Simulation summary

Task: estimate the DFT (r2SCAN) result for intermetallic Y3Cu2Pd2Ga4 (Cm).
Answer: shortest center-to-vertex distance in the Pd coordination polyhedron 2.557 Å and largest Pd–ligand distance in the first coordination shell 3.098 Å

Q: What does DFT-PBEsol give for intermetallic Pd3Co2In2 (C2/m)?
A: The shortest center-to-vertex distance in the Pd coordination polyhedron is 2.646 Å and the largest Pd–ligand distance in the first coordination shell is 2.911 Å.

Task: estimate the DFT (r2SCAN) result for MgYPd4SnPb (C2/m).
Answer: shortest center-to-vertex distance in the Pd coordination polyhedron 2.645 Å and largest Pd–ligand distance in the first coordination shell 3.562 Å

Task: estimate the DFT (r2SCAN) result for PdAu2 (C2/m).
Answer: shortest center-to-vertex distance in the Pd coordination polyhedron 2.830 Å and largest Pd–ligand distance in the first coordination shell 2.900 Å